With PBEsol, we obtain for In4CdPd (P4/mmm, no. 123) an E_f of -0.2 eV atom⁻¹.
With OFR2, we obtain for Tl6Zr (Fm-3m, no. 225) an E_f of 0.1 eV atom⁻¹.